DFT results

Ni2AuGa (Pmma), (001) surface, 12.3 Å film / r²SCAN / D(E) averaged from about 0.2 eV below to about 0.2 eV above E$_{F}$ 0.499 states/eV per atom
Sr$_{3}$In$_{4}$Ge$_{2}$(010) surface (C2/m), 4.6 Å film / BEEF-vdW / D(E) averaged from about 0.2 eV below to about 0.2 eV above E$_{F}$ 0.852 states/eV per atom
Ti$_{4}$SbN$_{2}$S(11-20) surface (P-6m2), 6.4 Å film / GGA-PBEsol / D(E) averaged from about 0.2 eV below to about 0.2 eV above E$_{F}$ 0.630 states/eV per atom
VMo, (001)-cut slab, about 12 Å thick ({100} on the underlying cubic axes), with Re for the outermost Mo / LDA / D(E) averaged from about 0.2 eV below to about 0.2 eV above E$_{F}$ 1.090 states/eV per atom